First-principles data

We ran DD-RSH-CAM on Pt<sub>2</sub>Ti<sub>2</sub>GeSi [R3m] and found that its theoretical widest gap near the Fermi level is 1.468 eV and its theoretical gap between filled and empty levels is 1.468 eV.
We ran optPBE-vdW on an Al-for-Ge substitution (Al<sub>Ge</sub>) (site 2 of 3) in TiGe<sub>3</sub>O<sub>8</sub> [Pmmm] (1 in 9) (remark: doubtful: it includes the strain energy of another functional's geometry) and found that its substitution energy is -2.44 eV.
We ran LAK on neutral antisite Se on the Sn sublattice (Se<sub>Sn</sub>) (next to 4 S and 2 Se) in a sheet of Sn<sub>3</sub>S<sub>2</sub>Se<sub>4</sub> (27-atom cell, from the pure elements) (remark: doubtful: it includes the strain energy of another functional's geometry) and found that its defect formation energy is 2.60 eV.
When a Te-for-As substitution (Te<sub>As</sub>) (next to 4 Al) in Al<sub>3</sub>GaN<sub>2</sub>As<sub>2</sub> [P3m1] (1 in 8) is calculated with DFT (r2SCAN), the substitution energy is 1.08 eV.
We ran DFT (r2SCAN) on an Al-for-Ni substitution (Al<sub>Ni</sub>) in NiHfP [P-6m2] (1 in 12) and found that its density of states within about 0.4 eV of the Fermi level is 0.420 states/eV per atom.
When β-V<sub>2</sub>BaP<sub>4</sub>O<sub>14</sub> is calculated with BLYP, the largest spin moment on one atom is 1.781 μB.
We ran hybrid DFT (HSE06) on PbFrSb [C2/m] (remark: doubtful: it includes the strain energy of another functional's geometry) and found that its energy of formation is -0.34 eV per atom.
We ran DFT (r2SCAN) on a nanosheet of kermesite (antimony oxysulfide) (2 layers) and found that its mean electron mass is 1.15 electron masses.